According to PBE0-D3(BJ)/SMD//B3LYP-D4, the aqueous cleavage of the V-O bond of VO(OH)2-OVO(OH)2 (a cluster model of V2O5) by HF with H3O⁺ (3 further explicit waters, etchant at 1 mol/L, its parts already together, a path on which the metal first binds the new group) (remark: this method missed its lab check; includes the metal's uptake of water; the metal may hold too few waters; forms with a further bridge, which can be much lower, were left out) has a relative free energy of the product complex (PC) at 25 °C, with the sum of the isolated reactants set to zero of 19.5 kJ/mol.

According to ωB97X-D3(BJ), the gas-phase oxidative addition Ru(CO)4 + Si2H6 → Ru(SiH3)2(CO)4 has an activation entropy at 298 K and 1 bar relative to the separated reactants on the singlet surface of -176.0 J/(mol K) and a ΔZPVE from the separated reactants to the singlet TS of 5.9 kJ/mol.

At the r²SCAN level, an In atom (bonded to 5 O; 3.81 Å from the defect) at an O vacancy (charge 0; the missing O was bonded to 2 In and 1 Zn; nearest metals In at 2.0 Å, Zn at 2.1 Å, In at 2.6 Å, In at 2.7 Å and Ga at 3.4 Å) in a-InGaZnO (In:Ga:Zn = 3:1:1) (remark: such values missed their lab check, which had only other elements; a learned potential made the glass; it may ionize in a larger cell; the sign means little, as η is near 1) shows a QCC C_Q for In-115 of 235 MHz and an asymmetry ηQ of the quadrupole coupling tensor of 0.92.

At the r²SCAN level, an O vacancy with added H near the interface of amorphous HfO2 on amorphous Al2O3 (0.1 Å into the amorphous Al2O3 from interface 1) (remark: one site in one model; the passivant doesn't stay bonded at the defect; its depth differs with its charge; this method missed its lab check) shows an oxygen-hydrogen bond length, charge state +3 of 0.983 Å, a harmonic O–H stretching wavenumber in charge state +3 of 3327 cm-1, an anharmonically corrected O-H stretching frequency, q = +3 of 3037 cm-1, a harmonic O-D stretch wavenumber at charge state +3 of 2422 cm-1 and an anharmonic O-D stretch wavenumber at charge state +3 of 2269 cm-1.

At the rev-vdW-DF2//r2SCAN+rVV10 level, trichloro(cyclopentadienyl)hafnium adsorbed on clean Pt(111) (1.07 nm² supercell) (remark: this method missed its lab check on desorption; its electronic state is in doubt) shows an adsorption energy for molecular (undissociated) adsorption, negative if favorable of -1.48 eV.

According to optB88-vdW//rev-vdW-DF2, the CCHCHCC adsorbate on Mo(110) (remark: the same calculation in rev-vdW-DF2 missed its lab check) has a ΔE_form (ref. CH4(g) and H2(g)) of 4.04 eV.

According to LAK on r2SCAN geometries, an O atom (bonded to 2 In and 1 Ga; 3.40 Å from the defect) at an O vacancy holding one H (charge -1; as H on metal; the missing O was bonded to 1 In and 3 Ga; nearest metals Ga at 1.5 Å, Ga at 2.1 Å, Ga at 2.1 Å, In at 2.3 Å and In at 3.5 Å) in a-In-Ga-O (cation ratio In:Ga = 1:5) (remark: such values missed their lab check; a learned potential made the glass; metals trap two of the electrons, and in HSE06 such forms are almost never as stable as charge +1) has a nuclear quadrupole coupling constant C_Q of ¹⁷O of 5.02 MHz.

At the ωB97X-D3(BJ) level, gaseous Zr(allyl)Cl3⁺ (doublet, cation of: (allyl)trichlorozirconium) shows a ZPE correction of 1.986 eV.

At the ωB97M(2)//PBE0-D3(BJ) level, the gas-phase reaction Ru(CO)3(tBu-dad) → Ru(CO)2(tBu-dad) + CO (tBu-dad: 1,4-di-tert-butyl-1,4-diazabutadiene) (remark: this method missed its lab check; the functionals disagree widely; a ground state's spin is unsure) shows an enthalpy of bond dissociation at 298 K of 173.8 kJ/mol.

According to scalar-relativistic MP2, the He–Tl pair (neutral atoms, isolated) (lowest-energy state found, with respect to the isolated atoms) (remark: not checked against measurements; lacks spin-orbit coupling, which matters here) has a pair interaction energy at an interatomic distance of 2 Å of 0.728 eV, a pair interaction energy at an interatomic distance of 2.2 Å of 0.355 eV, a pair interaction energy at an interatomic distance of 2.4 Å of 0.164 eV, a pair interaction energy at an interatomic distance of 2.6 Å of 0.069 eV and a pair interaction energy at an interatomic distance of 2.8 Å of 0.023 eV.

According to transition-state theory with Eckart tunneling on PW6B95-D3(BJ)//ωB97X-D3(BJ), the gas-phase reaction SiCl(CH3)3 + Si(OH)(NH2)3 → Si(CH3)3(OSi(NH2)3) + HCl (second reactant: a molecular model of a silanol on nitride; surface modeled: silicon nitride) (remark: not checked against measurements) has a log10 k_HPL at 100 °C (k in cm³/molecule/s) of -28.3, a log10 k_HPL at 200 °C (k in cm³/molecule/s) of -25.7, a log10 k_HPL at 300 °C (k in cm³/molecule/s) of -24.0 and a log10 k_HPL at 400 °C (k in cm³/molecule/s) of -22.7.

At the r²SCAN level, nitrogen at an interstitial site (N(i)) in baddeleyite-type hafnium(IV) oxide (charge state +3) (remark: such values missed their lab check) shows an O 1s binding energy shift from the defect-free crystal in the initial-state approximation, for one atom 1.3 Å from the defect centre (lower value of 2 site types at this distance) of 4.95 eV, an initial-state ΔEB(O 1s) w.r.t. perfect crystal (one atom at r = 1.3 Å from defect center, higher-valued of 2 site types at this r) of 5.26 eV, an initial-state ΔBE(O 1s) vs. defect-free crystal (single atom at r = 2.4 Å from defect center) of 0.60 eV, an O 1s binding energy shift from the defect-free crystal in the initial-state approximation, for one atom 2.5 Å from the defect centre (lower value of 2 site types at this distance) of 0.50 eV, an initial-state ΔEB(O 1s) w.r.t. perfect crystal (one atom at r = 2.5 Å from defect center, higher-valued of 2 site types at this r) of 0.63 eV and an initial-state ΔBE(O 1s) vs. defect-free crystal (single atom at r = 2.7 Å from defect center) of 0.73 eV.